Calculated properties

HSE06 run on Mg2Zn3S5 [I-4m2], (100) surface, 5.8 Å film finished: ionization potential (IP) = 6.53 eV
PBEsol run on Te2Se, sheet (remark: doubtful) finished: ionization potential (IP) = 5.66 eV
r2SCAN+D3(BJ)-ATM run on BaRuV₂O₈(10-10) surface [P-3m1, No. 164], 4.8 Å film finished: ionization potential (IP) = 5.11 eV
HSE03 run on ZrP₂O₇(001) surface [Pnnm, No. 58], 10.9 Å film finished: ionization potential (IP) = 9.13 eV
HSE06 run on WV2O6 [P42/mnm], (001) surface, 4.3 Å film finished: ionization potential (IP) = 4.26 eV
LDA run on ordered MoS₀.₅Te₁.₅ [Pmn2₁, No. 31], isolated sheet, 2 layers (remark: doubtful) finished: ionization potential (IP) = 4.52 eV
r2SCAN run on BeHgZn₂S₄(11-20) surface [R3m, No. 160], 9.4 Å film finished: ionization potential (IP) = 6.04 eV
HSE06 run on PaCl₄(110) surface [I4₁/amd, No. 141], 11.7 Å film finished: ionization potential (IP) = 6.84 eV